Calculated properties

crystal & symmetry & case & method & remark & result \\
\hline
Au1 Ir3 Y4 & P4/mmm & Ta$_\text{Y}$ center (13-fold site), with 6.25% tantalum & r2SCAN & - & density of states within about 0.4 eV of the Fermi level 0.523 states/eV per atom \\
LaPdZnGe2 & I-4m2 & (100) surface, 6.3 Å film & r2SCAN & doubtful: the cell's symmetry or starting geometry may have kept it from a lower structure & surface energy 1.31 J/m2 \\
Ba1 I1 Pb1 & R-3m & - & r²SCAN+D3(BJ) & - & formation energy -1.44 eV/atom \\
RuH & Fm-3m & - & PBEsol & - & formation energy 0.03 eV/atom \\
La2 Zn2 Zr3 & R3m & - & r2SCAN & - & volume 24.8 Å³/atom \\
RuPtAl4 & R-3m & neutral Ru-on-Al antisite (4-fold site), 24-atom cell, from the pure elements & r2SCAN & - & formation energy 2.11 eV \\
Be1 Hg1 S2 & R3m & Sb$_\text{Hg}$ center, 1/13 substitution & r2SCAN & - & lattice constant a 3.713 Å; lattice constant c 19.82 Å; mean distance from the doped site to its 4 nearest neighbours 2.634 Å; change in volume per atom 0.419 % \\
O1 Si1 Y1 & R-3m & - & HSE06 & - & calculated smallest direct gap 1.542 eV \\